Q: What does r2SCAN give for orthorhombic Hg2(HF2)F3 (Cmcm)?
A: The mean Bader effective charge QB of Hg is 1.37 e, the mean Bader effective charge QB of H is 0.74 e and the mean Bader effective charge QB of F is -0.70 e.

Task: estimate the r2SCAN result for tetragonal Ti5In2Bi intermetallic (I4/mmm).
Answer: mean Bader effective charge QB of Ti 0.66 e, mean Bader effective charge QB of In -0.87 e and mean Bader effective charge QB of Bi -1.57 e

Task: estimate the r2SCAN result for TiNbZn4 (Pmmm).
Answer: mean Bader effective charge QB of Ti 1.21 e, mean Bader effective charge QB of Nb 0.85 e and mean Bader effective charge QB of Zn -0.52 e

Q: What does r²SCAN+rVV10 give for C22H23ClN2O3 (P1)?
A: The mean Bader effective charge QB of C is 0.23 e, the mean Bader effective charge QB of H is 0.04 e, the mean Bader effective charge QB of O is -1.13 e, the mean Bader effective charge QB of N is -1.18 e and the mean Bader effective charge QB of Cl is -0.22 e.

Task: estimate the r²SCAN+rVV10 result for trigonal RbKAsCl6 (P312).
Answer: mean Bader effective charge QB of Rb 0.89 e, mean Bader effective charge QB of K 0.86 e, mean Bader effective charge QB of As 1.56 e and mean Bader effective charge QB of Cl -0.55 e

Q: What does r2SCAN give for orthorhombic strontium indium silicide (Sr2InSi2) (Cmmm)?
A: The mean Bader effective charge QB of Sr is 1.32 e, the mean Bader effective charge QB of In is -0.80 e and the mean Bader effective charge QB of Si is -0.92 e.

Task: estimate the r2SCAN result for SrGe2 (P63mc).
Answer: mean Bader effective charge QB of Sr 1.35 e and mean Bader effective charge QB of Ge -0.67 e

Q: What does r2SCAN give for Cr3P2 (Pnma)?
A: The mean Bader effective charge QB of Cr is 0.88 e and the mean Bader effective charge QB of P is -1.31 e.

Task: estimate the r²SCAN+rVV10 result for cubic barium strontium arsenide (BaSr3As3) (P213).
Answer: mean Bader effective charge QB of Ba 1.23 e, mean Bader effective charge QB of Sr 1.39 e and mean Bader effective charge QB of As -1.80 e

Q: What does r2SCAN give for hexagonal zirconium indium antimonide (Zr10In3Sb3) (P-62m)?
A: The mean Bader effective charge QB of Zr is 1.03 e, the mean Bader effective charge QB of In is -1.63 e and the mean Bader effective charge QB of Sb is -1.80 e.

Task: estimate the r2SCAN result for monoclinic Zr3Ni2Ga4 intermetallic (C2/m).
Answer: mean Bader effective charge QB of Zr 1.48 e, mean Bader effective charge QB of Ni -0.73 e and mean Bader effective charge QB of Ga -0.75 e

Task: estimate the r2SCAN result for MgZn4Se5 (P3m1).
Answer: mean Bader effective charge QB of Mg 1.65 e, mean Bader effective charge QB of Zn 0.84 e and mean Bader effective charge QB of Se -1.00 e